Computed values

| Compound | Symmetry | Method | Largest on-site spin moment [Bohr magnetons] |
|---|---|---|---|
| In₄Ni₂Lu₅ | Pbam, no. 55 | PBE | 0.000 |